Computed values

According to LAK with a full core hole on r²SCAN geometries, the O atom (of those within 4 Å) whose 1s level changes most at an O vacancy (charge 0) in amorphous In-Zn-O with In:Zn = 1:2 (remark: such values missed their lab check; a learned potential made the glass; some sites may ionize in a larger cell; some sites aren't minima in HSE06; some sites include a lasting rearrangement of the glass) has a 1σ(ΔE_centroid) for O K-edge absorption over 26 sites of 0.14 eV, an O K-edge absorption centroid shift relative to the same atom without the defect, averaged over the 8 sites coordinated by 2 In and 2 Zn of -0.02 eV, an O K-edge absorption centroid shift relative to the same atom without the defect, averaged over the 3 sites coordinated by 1 In and 2 Zn of 0.08 eV and an O K-edge absorption centroid shift relative to the same atom without the defect, averaged over the 9 sites coordinated by 1 In and 3 Zn of 0.00 eV.
According to r²SCAN with a full core hole, a hydroxyl's O at interstitial H (charge +1) in amorphous 1:4:1 indium-gallium-zinc oxide (remark: such values missed their lab check; a learned potential made the glass; some sites include a lasting rearrangement of the glass) has a 1σ(ΔE_centroid) for O K-edge absorption over 32 sites of 0.27 eV, a mean O K-edge center-of-mass shift with respect to the defect-free structure at the same site, 7 sites bonded to 2 Ga of 0.74 eV, an O K-edge absorption centroid shift relative to the same atom without the defect, averaged over the 6 sites coordinated by 1 Ga and 1 Zn of 0.96 eV, an O K-edge absorption centroid shift relative to the same atom without the defect, averaged over the 6 sites coordinated by 1 In and 1 Ga of 1.03 eV, an O K-edge absorption centroid shift relative to the same atom without the defect, averaged over the 3 sites coordinated by 1 In and 2 Ga of 0.98 eV and a centroid shift of the O K-edge X-ray absorption, same atom with versus without the defect, mean over 4 sites bonded to 1 In, 1 Ga and 1 Zn of 0.97 eV.
According to LAK with a full core hole on r²SCAN geometries, a hydroxyl's O at interstitial H (charge +1) in amorphous In-Ga-O with In:Ga = 3:1 (remark: such values missed their lab check; a learned potential made the glass; some sites aren't minima in HSE06; some sites include a lasting rearrangement of the glass) has a 1σ(ΔE_centroid) for O K-edge absorption over 33 sites of 0.22 eV, an O K-edge absorption centroid shift relative to the same atom without the defect, averaged over the 9 sites coordinated by 2 In and 1 Ga of 0.93 eV, a mean O K-edge center-of-mass shift with respect to the defect-free structure at the same site, 17 sites bonded to 3 In of 1.05 eV and an O K-edge absorption centroid shift relative to the same atom without the defect, averaged over the 3 sites coordinated by 1 In and 1 Ga of 0.85 eV.